Calculated properties

At the vdW-DF2 level, imidazole adsorbed on bare θ-TaN(0001), ending in Ta (associative (non-dissociative) adsorption at 1.12 nm⁻²) (remark: the surface is metastable, as it has a lower form) shows a shortest bond from adsorbate N to surface Ta of 2.11 Å.